Crystal  Case  Method  Remark  Result
Cl_O substitution in the Mo(110)/amorphous SiO2/Mo(110) sandwich containing 1.8 extra O per nm²  amorphous SiO2 region, 8.7 Å away from the last atomic plane of the electrode at interface 1, bonded to 2×Si, 8.9×10¹³ cm⁻²  HSE06  one site in one model; the defect moves or rebonds away from this site; another charge is nearly as low  defect charge state in electronic equilibrium with the electrode 1 e; defect-to-electrode electron transfer (Bader charge analysis) 0.36; nearest-neighbour distance of the Cl atom (Cl–Si) 2.16 Å; Bader partial charge of Cl -0.76 e
oxygen vacancy defect in an amorphous Al2O3 capacitor with top and bottom TiN(001) electrodes and 5.2 more oxygen atoms per nm²  amorphous Al2O3 region, 5.9 Å away from the last atomic plane of the electrode at interface 2, bonded to 3×Al, 8.6×10¹³ cm⁻²  r²SCAN  one site in one model  defect charge state in electronic equilibrium with the electrode 2 e; defect-to-electrode electron transfer (Bader charge analysis) 0.80; minimum Al-Al distance across the vacant site 4.26 Å
interstitial H in a stack of amorphous HfO2 between TiN(001) electrodes  8.6 Å from the electrode's outer plane at interface 1, in the amorphous HfO2, 8.6×10¹³ per cm²  r²SCAN  one site in one model  defect charge state in electronic equilibrium with the electrode -1 e; defect-to-electrode electron transfer (Bader charge analysis) -0.44; Bader partial charge of H -0.48 e; nearest-neighbour distance of the H atom (H–Hf) 1.83 Å
substitutional La_Zr defect in an o-Hf0.5Zr0.5O2 stack with TiN(111) contacts on both sides and 5.6×10¹⁴ cm⁻² of additional O  interface 1, orthorhombic Hf0.5Zr0.5O2 side, 5.2 Å from the electrode's outermost atomic plane, site with 7 bonds to O, sheet density 6.3×10¹³ cm⁻²  HSE06  one site in one model; run without spin  defect charge state in electronic equilibrium with the electrode -1 e; defect-to-electrode electron transfer (Bader charge analysis) -0.45; nearest-neighbour distance of the La atom (La–O) 2.3 Å; Bader partial charge of La 2.12 e
single missing O atom in a stack of amorphous HfO2 between two Ru(0001) electrodes  amorphous HfO2 region, 5.5 Å away from the last atomic plane of the electrode at interface 1, bonded to 3×Hf, 10.5×10¹³ cm⁻²  LAK  one site in one model; the defect moves or rebonds away from this site; includes another atom's leaving its site  defect charge state in electronic equilibrium with the electrode 2 e; defect-to-electrode electron transfer (Bader charge analysis) 0.84
N on O's site in a stack of monoclinic HfO2(010) between Mo(110) electrodes  9.7 Å from the electrode's outer plane at interface 1, in the monoclinic HfO2, at a site bonded to 3 Hf, 9.4×10¹³ per cm²  r²SCAN  one site in one model  defect charge state in electronic equilibrium with the electrode -1 e; defect-to-electrode electron transfer (Bader charge analysis) -0.23; Bader partial charge of N -1.67 e; nearest-neighbour distance of the N atom (N–Hf) 1.99 Å
N at O's lattice site in an m-ZrO2(010) stack between TiN(001) electrodes, excess O 5.5 nm⁻²  in monoclinic ZrO2, 4.6 Å from the outermost electrode layer at interface 1, site with 3 Zr nearest neighbours, areal density 9.2×10¹³ cm⁻²  HSE06  one site in one model  defect charge state in electronic equilibrium with the electrode -1 e; defect-to-electrode electron transfer (Bader charge analysis) -0.36; nearest-neighbour distance of the N atom (N–Zr) 2.02 Å; Bader partial charge of N -1.65 e
O vacancy in an m-HfO2(001) stack contacted on both sides by TaC(001) electrodes  in monoclinic HfO2, 4.6 Å from the outermost electrode layer at interface 1, site with 3 Hf nearest neighbours, areal density 7.5×10¹³ cm⁻²  LAK  one site in one model  defect charge state in electronic equilibrium with the electrode 0.00 e; defect-to-electrode electron transfer (Bader charge analysis) 0.10
O vacancy in an Mo(110)–a-Al2O3–Mo(110) sandwich containing 6.2 surplus O atoms per nm²  amorphous Al2O3 region, 6.0 Å away from the last atomic plane of the electrode at interface 1, bonded to 3×Al, 8.9×10¹³ cm⁻²  LAK  one site in one model  defect charge state in electronic equilibrium with the electrode 2 e
interstitial O in a stack of monoclinic HfO2(010) between W(110) electrodes with 5.6 more O per nm²  defect in the m-HfO2 layer, 9.7 Å away from the electrode's terminating plane at interface 1, at a density of 9.4 × 10¹³ cm⁻²  r²SCAN  one site in one model  defect charge state in electronic equilibrium with the electrode -2 e; defect-to-electrode electron transfer (Bader charge analysis) -0.82; Bader partial charge of O -1.32 e; nearest-neighbour distance of the O atom (O–Hf) 2.07 Å
interstitial H in a stack of amorphous HfO2 and amorphous SiO2 between TiN(001) electrodes with 1.7 more O per nm²  10.9 Å from the electrode's outer plane at interface 1 (with the amorphous HfO2) and 1.4 Å from the boundary between the oxides, in the amorphous HfO2, 8.6×10¹³ per cm²  r²SCAN  one site in one model; the charge is unsure  defect charge state in electronic equilibrium with the electrode -1 e
O vacancy in Ti3AlC(001)/a-HfO2/Ti3AlC(001)  amorphous HfO2 region, 9.2 Å away from the last atomic plane of the electrode at interface 1, bonded to 4×Hf, 7.2×10¹³ cm⁻²  LAK  one site in one model  defect charge state in electronic equilibrium with the electrode 0.00 e; defect-to-electrode electron transfer (Bader charge analysis) 0.02
O vacancy in a stack of orthorhombic Hf0.5Zr0.5O2 between W(001) electrodes  host: orthorhombic Hf0.5Zr0.5O2, site coordination: 2 Hf + 1 Zr, distance from electrode surface plane: 6.5 Å at interface 2, density: 7.5×10¹³ cm⁻²  r²SCAN  one site in one model  defect charge state in electronic equilibrium with the electrode 2 e; defect-to-electrode electron transfer (Bader charge analysis) 0.54; distance between the closest Hf and Zr atoms across the vacancy 3.78 Å
substitutional N_O in the a-Al2O3-based stack between TaN(001) electrodes, O excess 4.8 nm⁻²  amorphous Al2O3 region, 8.8 Å away from the last atomic plane of the electrode at interface 1, bonded to 3×Al, 8.0×10¹³ cm⁻²  HSE06  one site in one model  defect charge state in electronic equilibrium with the electrode -1 e; defect-to-electrode electron transfer (Bader charge analysis) -0.39; nearest-neighbour distance of the N atom (N–Al) 1.76 Å; Bader partial charge of N -2.41 e
interstitial H in a stack of amorphous Ta2O5 between TiN(001) electrodes  5.7 Å from the electrode's outer plane at interface 1, in the amorphous Ta2O5, 8.6×10¹³ per cm²  HSE06  one site in one model  defect charge state in electronic equilibrium with the electrode -1 e; defect-to-electrode electron transfer (Bader charge analysis) -0.28; nearest-neighbour distance of the H atom (H–Ta) 1.92 Å; Bader partial charge of H -0.40 e